DFT results

compound & symmetry & method & result \\
\hline
La$_{2}$AgAuSi$_{2}$ & P-6m2 & r2SCAN & bulk resistivity times mean free path along the axis where the product is largest 179 ×10⁻¹⁶ Ω m² \\
TlAc2PuO8 & P2/m & r2SCAN & closest Pu–O contact distance 1.95 Å; closest Tl–O contact distance 1.97 Å; closest Ac–O contact distance 2.51 Å \\
K$_{4}$(O$_{2}$)$_{6}$Br & Im-3 & r2SCAN & electric field gradient V$_{zz}$ at K 1.32 ×10²¹ V/m²; electric field gradient asymmetry η at the potassium nucleus 0.02; magnitude of C$_{Q}$(K) 1.92 MHz; maximum potassium nuclear quadrupole resonance (NQR) frequency 0.962 MHz; electric field gradient V$_{zz}$ at Br -0.018 ×10²¹ V/m²; electric field gradient asymmetry η at the bromine nucleus 0.59 \\
RbKGeSe$_{2}$S & C2/m & r2SCAN+rVV10 shifted to the HSE06 gap & long-wavelength refractive index 2.03; ion-clamped dielectric constant 4.13; n(589 nm) 2.12; long-wavelength birefringence 0.176; double refraction for 589 nm light 0.212; Abbe number (ν$_{d}$) 15 \\
Ag$_{5}$Zn & R32 & r2SCAN & second-order elastic constant C$_{11}$ 145 GPa; second-order elastic constant C$_{12}$ 97.4 GPa; second-order elastic constant C$_{13}$ 71.9 GPa; second-order elastic constant C$_{33}$ 167 GPa; second-order elastic constant C$_{44}$ 20.8 GPa; second-order elastic constant C$_{14}$ -2.2 GPa \\
Y$_{3}$Ni$_{5}$Si & Imma & r2SCAN & Bader partial charge averaged over Y sites 1.58 e; Bader partial charge averaged over Ni sites -0.93 e; Bader partial charge averaged over Si sites -0.10 e \\
Ba$_{2}$Ir$_{2}$Ge$_{2}$B & C2/m & r2SCAN & second-order elastic constant C$_{46}$ -0.4 GPa \\
LiTaOsSn & F-43m & r2SCAN & V/N 15.8 Å³/atom \\